Computed values

| Formula | Space group | Method | Remark | Energy of mixing from GaTe and AlTe in the Fm-3m structure [meV/atom] |
|---|---|---|---|---|
| ordered Al0.75Ga0.25Te | Pm-3m, #221 | HISS | doubtful | -14.92 |